Computed values

r²SCAN gives Rb3CdB5O10 [P21/c, monoclinic] a nearest neighbours (B–O) of 1.33 Å, a nearest neighbours (Cd–O) of 2.15 Å and a nearest neighbours (Rb–O) of 2.76 Å.

r²SCAN+rVV10 gives TlRhBr6 [C2/m, monoclinic] a nearest neighbours (Rh–Br) of 2.49 Å and a nearest neighbours (Tl–Br) of 2.79 Å.

r²SCAN gives Dy5Co2B6 [R-3m, rhombohedral] a nearest neighbours (B–B) of 1.78 Å, a nearest neighbours (Co–B) of 2.09 Å, a nearest neighbours (Dy–B) of 2.64 Å and a nearest neighbours (Dy–Co) of 2.79 Å.

r²SCAN gives Ag5SbO5 [C2/m, monoclinic] a nearest neighbours (Sb–O) of 1.99 Å and a nearest neighbours (Ag–O) of 2.11 Å.

r²SCAN+rVV10 gives Mg(H2PO4)2·2H2O [P21/c, monoclinic] a nearest neighbours (H–O) of 0.99 Å, a nearest neighbours (P–O) of 1.51 Å and a nearest neighbours (Mg–O) of 2.06 Å.

r²SCAN+rVV10 gives K3Bi3TiS8 [R-3m, rhombohedral] a nearest neighbours (Ti–S) of 2.49 Å, a nearest neighbours (Bi–S) of 2.80 Å and a nearest neighbours (K–S) of 3.11 Å.

r²SCAN predicts that ScMg2Au4Zn [R-3m, rhombohedral] has a nearest neighbours (Au–Zn) of 2.73 Å, a nearest neighbours (Mg–Au) of 2.80 Å and a nearest neighbours (Sc–Au) of 2.84 Å.

r²SCAN gives RbPuF4 [Pnma] a nearest neighbours (Pu–F) of 2.29 Å and a nearest neighbours (Rb–F) of 2.70 Å.